DFT results

When Mo deposition on an Mo(110) substrate by thermal ALD with sequential exposures to MoCl4 and then Al(CH3)3 (doses: 10 Pa for 2 s then 100 Pa for 10 s, with 5 s purges) is calculated with a mean-field microkinetic model on optB88-vdW//rev-vdW-DF2 (worse than guessing on published processes) (remark: this model missed its lab check; saturation is unsure, as dense layers rebuild the surface; no growth of Mo, with solid C favoured; that may be false, as this functional puts deposition too far uphill), the net Mo growth per cycle at 100 °C is 0.00 atoms/nm², the net Mo growth per cycle at 200 °C is 0.00 atoms/nm², the net Mo growth per cycle at 300 °C is 0.00 atoms/nm² and the net Mo growth per cycle at 400 °C is 0.00 atoms/nm².